Compound	System	Method	Remark	Free surface segregation energy, bulk TiSi2 substitutional site → TiSi2 fracture surface (negative when surface-bound) [eV]
Al substituting for Ti at the coincidence interface of C54 TiSi2(001) with Ru(0001)	0.79 nm²/solute atom, surface cells 1:3, twist θ = 29.9°, ε(Ru) = 2% and 1.4%, a < b < c	r2SCAN	not checked against measurements; an idealized interface, with no sites tried inside the Ru; the conductor would break within itself first	-2.12
P substituting for Ti at the coincidence interface of C54 TiSi2(001) with Ti-terminated TiN(111)	one solute in every 1.38 nm², 7:19 surface cells coincident, 4.2° twist, TiN lattice strained by -3.1% and -3.6%, axes ordered from a (shortest) to c (longest)	r2SCAN	not checked against measurements; an idealized interface, with no sites tried inside the TiN; the host has moments that may be an artifact; the interface was relaxed in a higher electronic state; the conductor would break within itself first	-4.86
S substituting for Si at the coincidence interface of C54 TiSi2(001) with bcc Ta(110)	1.18 nm²/solute atom, surface cells 6:15, twist θ = 10.7°, ε(Ta) = 1.6% and 0.2%, a < b < c	r2SCAN	not checked against measurements; an idealized interface, with no sites tried inside the Ta; the conductor would break within itself first	-1.75